DFT results

When the reaction Si-Si + NH3 → Si-NH2 + H-Si of one molecule with one Si-Si bond in H12Si108 model of a-Si:H with 10% H (at one 2.36 Å bond picked as typical, with the attacked Si bonded to 4 Si, and the leaving Si to 4 Si at angles of 88°, 102° and 111° to the bond, at the transition state) is calculated with r²SCAN+rVV10 (remark: a learned potential made the glass; other bonds change too; a higher saddle may lie on the way), the imaginary-mode wavenumber with the rest of the host held rigid is 813 cm^-1, the Si···Si separation between the attacked centre and the departing atom is 2.62 angstrom, the r(Si_attacked–N_molecule) is 2.57 angstrom, the N(molecule)–H(transferred) distance is 1.67 angstrom and the Si(leaving)–H(transferred) distance is 1.72 angstrom. We ran PBEsol on r²SCAN+rVV10 geometries on the 180° DW on (10-10) in wurtzite-type Al0.583Y0.417N (zigzag inversion domain boundary (IDB*), single random configuration of 216 sites) (remark: not checked against measurements; the walls aren't all flat) and found that its E_DW is 93 mJ/m² and its average Peierls-type barrier for one-step motion of a flat domain wall is 228 mJ/m². When NH3(ad) on a Ru(0001) slab preloaded with 1.9 C5H4Et groups per nm² (simulation cell of 1.59 nm² in the surface plane) is calculated with rev-vdW-DF2, the shortest N–Ru bond length between adsorbate and surface is 2.22 angstrom and the longest nitrogen-hydrogen bond length in the adsorbate is 1.03 angstrom. When mercury substituting for silicon (HgSi) in alpha-quartz silica (total magnetic moment 1 μB for q = -1 and 0 μB for q = -2, metastable configuration at q = -2) is calculated with r2SCAN (remark: such values missed their lab check), the Franck–Condon relaxation energy in charge state -1 after a vertical transition from charge state -2 is 0.77 eV, the dimensionless Huang–Rhys coupling constant S for the defect relaxing in charge state -1 from its charge -2 geometry is 17, the ħω_eff, charge state q = -1, along the -1/-2 configuration coordinate is 32 meV, the Franck–Condon relaxation energy in charge state -2 after a vertical transition from charge state -1 is 0.79 eV, the dimensionless Huang–Rhys coupling constant S for the defect relaxing in charge state -2 from its charge -1 geometry is 17 and the ħω_eff, charge state q = -2, along the -1/-2 configuration coordinate is 32 meV. We ran ωB97X-D3(BJ) on gaseous In(O)H⁺ (doublet, cation of: hydridooxoindium) and found that its q_Hirshfeld(In) is 1.13 e, its q_Hirshfeld(O) is -0.15 e, its q_Hirshfeld(H) is 0.03 e, its In Hirshfeld spin population is 0.04, its O Hirshfeld spin population is 0.97 and its H Hirshfeld spin population is -0.01. We ran harmonic transition-state theory on rev-vdW-DF2 on CH2NH* → CHNH* + H* on Co/Si-terminated CoSi2(110) (remark: this method missed its lab check on barriers) and found that its base-10 logarithm of the forward reaction rate constant in s⁻¹ at 200 °C is 7.8, its base-10 logarithm of the forward reaction rate constant in s⁻¹ at 300 °C is 8.6, its base-10 logarithm of the forward reaction rate constant in s⁻¹ at 400 °C is 9.3, its 300 °C reverse rate constant per site at unit coverages, log10(k/s⁻¹) is 10.0 and its log10 of the reaction probability per incident gas molecule at 300 °C is 0.0. When an O atom (bonded to 2 In and 2 Zn; 3.31 Å from the defect) at interstitial H (charge -1; as H on metal; nearest metals Ga at 1.6 Å, In at 2.1 Å, Zn at 2.6 Å, Zn at 3.2 Å and Zn at 3.3 Å) in amorphous InGaZnO4 (cooled at 3 K/ps) is calculated with HSE06 on r²SCAN geometries (remark: such values missed their lab check; a learned potential made the glass; usually not the lowest form at this charge; includes a lasting rearrangement of the glass), the nuclear quadrupole coupling constant C_Q of ¹⁷O is 3.23 MHz. When H3PO4-mediated Si–N bond breaking with H3O⁺ participation in the Si(OH)3-NHSiH3 cluster model of SiN_x in aqueous media (3 more waters included explicitly, 1 mol dm⁻³ etchant with its components already associated, proceeds associatively) is calculated with r²SCAN-D4/SMD//B3LYP-D4 (remark: this method missed its lab check; ωB97M-V's Si-N barriers are far below those from measured etch rates), the Gibbs energy of activation at 25 °C taken as the largest increase from the reactants or any preceding minimum is 26.5 kJ/mol and the log10 of the per-bond transition state theory rate in s⁻¹ at 25 °C with 1 M preformed etchant complex is 8.1.